Computed values

At the HISS level, interstitial H in amorphous In-Ga-Zn oxide (In:Ga:Zn = 4:1:1) (remark: a learned potential made the glass; not checked against measurements; in r2SCAN it would probably ionise first at some sites) shows a standard deviation over sites of the lowest single-hop barrier (charge -1, H moves among the metals) of 0.41 eV.

At the HSE06 (relaxed in HSE06) level, substitutional H on an O site (H_O) in low-density amorphous InGaZnO4 (4.75 g/cm³) (remark: a learned potential made the glass; not checked against measurements) shows a standard deviation over sites of the lowest single-hop barrier (charge +1, from H on metal to a hydroxyl) of 0.39 eV and a standard deviation over sites of the lowest single-hop barrier (charge +1, H moves among the metals) of 0.62 eV.

According to HSE06 (relaxed in HSE06), an O vacancy with two H inside, in amorphous InGaZnO (cation ratio In:Ga:Zn = 3:1:2) (remark: a learned potential made the glass; not checked against measurements; in r2SCAN it would probably ionise first at some sites; a larger cell would probably lower r2SCAN's barrier at most sites) has a standard deviation over sites of the lowest single-hop barrier (charge 0, from two H on metals to H2) of 0.19 eV.

According to HSE, an O vacancy in amorphous In-Ga-Zn oxide (In:Ga:Zn = 3:1:1) (remark: a learned potential made the glass; not checked against measurements) has a standard deviation over sites of the lowest single-hop barrier (charge +2, the vacancy moves) of 0.32 eV.

According to HISS, an O vacancy capturing one H in amorphous In-Ga-O (In:Ga = 1:5) (remark: a learned potential made the glass; not checked against measurements) has a standard deviation over sites of the lowest single-hop barrier (charge +1, H moves among the metals) of 0.61 eV and a standard deviation over sites of the lowest single-hop barrier (charge +1, from H on metal to a hydroxyl) of 0.31 eV.

According to DD-PBE0, oxygen vacancy in amorphous In–Ga–Zn–O (In:Ga:Zn = 1:2:1) (remark: a learned potential made the glass; not checked against measurements; in r2SCAN it would probably ionise first at most sites; a larger cell would probably lower r2SCAN's barrier at some sites) has a standard deviation over sites of the lowest single-hop barrier (charge 0, the vacancy moves) of 0.67 eV.

At the HISS level, an O vacancy holding one H in amorphous In-Ga-Zn oxide (In:Ga:Zn = 1:1:4) (remark: a learned potential made the glass; not checked against measurements; in r2SCAN it would probably ionise first at some sites) shows a standard deviation over sites of the lowest single-hop barrier (charge +1, from H on metal to a hydroxyl) of 0.23 eV and a standard deviation over sites of the lowest single-hop barrier (charge +1, H moves among the metals) of 0.72 eV.

At the r²SCAN level, H_i in a-In-Ga-Zn-O (In:Ga:Zn = 2:1:2) (remark: a learned potential made the glass; not checked against measurements) shows a standard deviation over sites of the lowest single-hop barrier (charge +1, the proton moves to another O) of 0.25 eV.

According to HISS, V_O in amorphous Ga-Zn-O (Ga:Zn = 1:5 at. ratio) (remark: a learned potential made the glass; not checked against measurements; in r2SCAN it would probably ionise first at most sites; a larger cell would probably lower r2SCAN's barrier at most sites) has a standard deviation over sites of the lowest single-hop barrier (charge 0, the vacancy moves) of 0.71 eV.

At the HISS level, a-Ga2O3:H_i (remark: a learned potential made the glass; not checked against measurements; in r2SCAN it would probably ionise first at some sites) shows a standard deviation over sites of the lowest single-hop barrier (charge -1, H moves among the metals) of 0.50 eV.

At the r²SCAN level, H_i in a-In-Ga-Zn-O (In:Ga:Zn = 3:2:1) (remark: a learned potential made the glass; not checked against measurements; in r2SCAN it would probably ionise first at some sites) shows a standard deviation over sites of the lowest single-hop barrier (charge -1, H moves among the metals) of 0.38 eV.

At the HISS level, an O vacancy with two H inside, in amorphous InGaZnO (cation ratio In:Ga:Zn = 2:3:1) (remark: a learned potential made the glass; not checked against measurements) shows a standard deviation over sites of the lowest single-hop barrier (charge 0, from two H on metals to one H on metal and a hydroxyl) of 0.69 eV.

At the DD-PBE0 level, an O vacancy holding two H in amorphous In-Ga-Zn oxide (In:Ga:Zn = 2:1:1) (remark: a learned potential made the glass; not checked against measurements) shows a standard deviation over sites of the lowest single-hop barrier (charge 0, H moves among the metals) of 0.23 eV and a standard deviation over sites of the lowest single-hop barrier (charge 0, from two H on metals to one H on metal and a hydroxyl) of 0.48 eV.

According to DD-PBE0, an O vacancy in amorphous Ga-Zn oxide (Ga:Zn = 5:1) (remark: a learned potential made the glass; not checked against measurements; in r2SCAN it would probably ionise first at most sites; a larger cell would probably lower r2SCAN's barrier at most sites) has a standard deviation over sites of the lowest single-hop barrier (charge 0, the vacancy moves) of 0.55 eV.